We ran optB88-vdW//rev-vdW-DF2 on c-[C(CH(CH<sub>3</sub>)<sub>2</sub>)CH<sub>2</sub>CH<sub>2</sub>C(CH<sub>3</sub>)CHCH] adsorbed on Ru(10-15) (remark: the same calculation in rev-vdW-DF2 missed its lab check) and found that its adsorbate binding energy (negative = attractive) is -3.19 eV and its formation energy w.r.t. CH<sub>4</sub>(g) + H<sub>2</sub>(g) is 5.44 eV.
When Hf(NMe2)4 adsorbed on hydroxylated monoclinic HfO2(001), with 7.6 bridging OH per nm² (coverage 0.95 per nm², intact) is calculated with r2SCAN+rVV10 (remark: at best metastable, as a reacted form is lower in r2SCAN+rVV10), the shortest adsorbate–surface N–Hf distance is 2.36 angstrom, the shortest adsorbate–surface Hf–O distance is 2.17 angstrom, the largest Hf-N bond length change upon adsorption is 0.312 angstrom, the largest C-N bond length change upon adsorption is 0.030 angstrom and the largest C-H bond length change upon adsorption is -0.010 angstrom.
When an ordered monolayer of the carboxylic acid C13H26O2 (R-COOH → RCOO* + ½ H2, R = dodecyl) on clean Au(111) (3.92 molecules per nm², 2 per cell) is calculated with rev-vdW-DF2 (remark: without the herringbone reconstruction), the n(gauche) for the tail bonds is 0 per cell, the average number of molecule–surface bonds is 2 per molecule and the average O–Au bond length (molecule–surface) is 2.24 angstrom.
We ran PBEsol + dilute-defect thermodynamics on LuAl<sub>2</sub> (Fd-3m) (0.2 at.% excess Al) (remark: the same calculation in r2SCAN missed its lab check on diffusion in compounds) and found that its Q<sub>eff</sub> (E<sub>f</sub> + E<sub>m</sub>) for diffusion via Al vacancies at 300 °C is 2.81 eV, its Q<sub>eff</sub> (E<sub>f</sub> + E<sub>m</sub>) for diffusion via Lu vacancies at 300 °C is 1.90 eV, its apparent diffusion activation energy at 300 °C, Al antisite–vacancy complex mechanism, formation plus migration is 2.28 eV, its apparent diffusion activation energy at 300 °C, Lu antisite–vacancy complex mechanism, formation plus migration is 5.85 eV, its effective activation energy for divacancy-mediated diffusion at 300 °C (formation + migration) is 3.60 eV and its total effective activation energy Q for diffusion by Al_i at 300 °C, sum of interstitial formation and migration terms is 3.51 eV.